Computed values

formula & symmetry & case & functional & remark & result \\
\hline
Bi2Sb2S3Te3 & Pm & - & rVV10 & - & ΔH$_f$ -0.27 eV per atom \\
Ga4 S3 Te1 & P3m1, #156 & - & DFT-LDA & - & calculated HOMO-LUMO gap 0.058 eV \\
barium strontium ruthenium oxide BaSrRu$_2$O$_6$ & I$\bar{4}$2m, #121 & (100) facet, 5.6 Å thick film & MACE-MPA-0 (machine-learned potential) & - & surface energy 0.87 J m⁻² \\
barium copper oxide Ba$_2$CuO$_3$ & Immm, #71 & Cu-site Ru, 1-in-5 replacement & r2SCAN meta-GGA & - & substitution energy -0.42 eV \\
Cu3 Sb1 Te4 & Pmn2$_1$, #31 & Sb-site Mo, 1-in-4 replacement & r2SCAN meta-GGA & - & cell parameter a 8.521 Å; b-axis lattice constant 7.329 Å; unit cell dimension c 7.042 Å; mean dopant-site bond length (CN = 4) 2.589 Å; relative change in volume per atom -1.304 % \\
Sc-Ti-Ni compound ScTiNi & Pnma, #62 & Sc-site Zr, 1-in-8 replacement & vdW-DF-cx & doubtful: it includes the strain energy of another functional's geometry & substitution energy 0.16 eV \\
Br3 Cl1 Li8 O2 & Amm2, #38 & - & PBEsol+D3 & - & calculated band gap E$_g$ 4.82 eV \\
Au-Bi compound Au$_2$Bi$_3$ & P6$_3$/mmc, #194 & - & r2SCAN meta-GGA & - & average volume per atom 27.5 Å³/atom \\
Ca4In2O & I41/amd & - & HISS & - & N(E) within ~0.4 eV of E$_F$ 0.241 states/eV per atom \\
indium telluride In$_3$Te$_4$ & R$\bar{3}$m, #166 & In-site Ga (site 1 of 2), 1-in-12 replacement & r²SCAN+D3(BJ) & - & substitution energy 0.42 eV \\
As1 Ga2 In5 Sb6 & P1, #1 & - & CAM-B3LYP & - & calculated maximum gap around the Fermi energy 2.175 eV; calculated HOMO-LUMO gap 2.175 eV \\
Ba1 Fe1 I1 O6 & P312, #149 & - & PET-OMat-S+D3(BJ) (machine-learned potential) & not the ground state & elastic stiffness constant C$_{44}$ 36.00 GPa; Poisson's ratio (Voigt–Reuss–Hill average) 0.307; v$_L$ (polycrystal) 5.230 km/s; transverse sound velocity v$_t$ of the polycrystalline aggregate 2.759 km/s; θ$_D$ from the mean sound velocity 369.4 K \\
Sb1 Sc1 Se1 & P4/nmm, #129 & (110) facet, 5.4 Å thick film & HISS & doubtful & N(E) within ~0.2 eV of E$_F$ 0.397 states/eV per atom \\
Co$_2$PrSi$_2$ & No. 139 & (100) surface plane, 3.9 Å thick layer & DFT (PBEsol) & - & electron work function 4.04 eV \\
CsRbSrSe2O8 & R3m & - & DFT (PBEsol) & doubtful & direction-averaged hole mass m$_h$ (harmonic mean) 5.900 m0 \\
Ag-Cu compound AgCu$_3$ & Imma, #74 & (110) facet, 7.9 Å thick film & SevenNet-0 (machine-learned potential) & - & surface energy 1.29 J m⁻² \\
CoTeMoO6 & P21212 & sheet, 1 layer & HISS & not the ground state & electron affinity χ 4.51 eV \\
sodium iron hydride NaFeH$_3$ & P6$_3$/mmc, #194 & (11$\bar{2}$0) facet, 10.0 Å thick film & HSE06 hybrid DFT & doubtful: the run may have ended in a false, metastable or unconverged electronic or spin state & calculated band gap E$_g$ 0.00 eV \\
scandium indium sulfide Sc$_3$InS$_6$ & R3, #146 & S-site Sb (site 2 of 2), 1-in-24 replacement & r2SCAN meta-GGA & - & net magnetic moment of the simulation cell (spin only) 1 μB; largest local spin magnetic moment μ$_{spin}$ 0.353 μB \\
Ag-Au-Al compound AgAuAl$_2$ & P$\bar{1}$, #2 & - & r²SCAN+SOC & doubtful: it includes the strain energy of another functional's geometry & ΔH$_f$ -0.23 eV per atom \\
uranium bismuth oxide UBi$_2$O$_6$ & P$\bar{3}$m1, #164 & (11$\bar{2}$0) facet, 7.7 Å thick film & r2SCAN meta-GGA & - & VBM depth below vacuum 5.61 eV \\
As1 Mn2 P1 Pt10 & I4/mmm, #139 & - & r2SCAN meta-GGA & - & average volume per atom 15.5 Å³/atom \\
TiVWMn & F-43m & - & BLYP & doubtful: it includes the strain energy of another functional's geometry & ΔH$_f$ -0.10 eV per atom \\
rubidium lithium tin chloride RbLiSnCl$_6$ & P312, #149 & (11$\bar{2}$0) facet, 13.0 Å thick film & DFT (PBEsol) & - & surface energy 0.24 J m⁻² \\